Simulation summary

Q: What does r²SCAN give for Ca2TeSe (space group P63/mmc)?
A: The enthalpy of formation is -2.09 eV atom⁻¹.

Q: What does r²SCAN give for barium thorate (space group R3̄c, rhombohedral)?
A: The enthalpy of formation is -3.62 eV atom⁻¹.